a-InGaZnO (In:Ga:Zn = 5:1:3), O atom (neighbours Zn at 1.98 Å (which has 4 O), In at 2.15 Å (6 O), In at 2.20 Å (6 O); 2.67 Å from the defect) at interstitial H (charge -1; as H on metal; nearest metals Zn at 1.7 Å, In at 1.8 Å, Zn at 2.6 Å, Zn at 3.1 Å and Ga at 3.2 Å) / r2SCAN ΔSCF (remark: not checked against measurements; a learned potential made the glass; usually not the lowest form at this charge; without the cell's charged background, about 0.2 eV higher per unit of positive charge) / O 1s binding energy relative to the average for oxygen in the defect-free film -0.70 eV
InGaZnO4 (amorphous, quench rate = 3 K/ps), Ga atom (bonded to 4 O; 2.66 Å from the defect) at an O vacancy holding two H (charge 0; as two H on metals; the missing O was bonded to 2 In and 1 Zn; nearest metals In at 2.0 Å, In at 2.1 Å, Zn at 2.2 Å, Ga at 2.9 Å and Zn at 3.3 Å) / r2SCAN meta-GGA (remark: such values missed their lab check; a learned potential made the glass) / ⁷¹Ga quadrupole coupling constant (C_Q) 20.9 MHz / EFG asymmetry parameter η 0.14
CrB-type NbB, crystal structure from r2SCAN, cell edges c, a, b in order of increasing length / DFT (PBEsol) / G/A (ballistic) across (111) 0.513 ×10¹⁵ S/m²
InP (F-43m), ordered alloy with Ga substituting for 1 of 4 In atoms, charge-neutral In3GaP4 cell with P-43m symmetry, under [111] uniaxial tensile stress, remaining stresses zero / r2SCAN meta-GGA / energy relative to the unstrained structure at 1% tensile strain 0.9 meV atom⁻¹ / energy relative to the unstrained structure at 2.5% tensile strain 5.8 meV atom⁻¹ / energy relative to the unstrained structure at 5% tensile strain 22.5 meV atom⁻¹ / energy relative to the unstrained structure at 7.5% tensile strain 49.3 meV atom⁻¹ / energy relative to the unstrained structure at 10% tensile strain 84.6 meV atom⁻¹ / energy relative to the unstrained structure at 12.5% tensile strain 126.4 meV atom⁻¹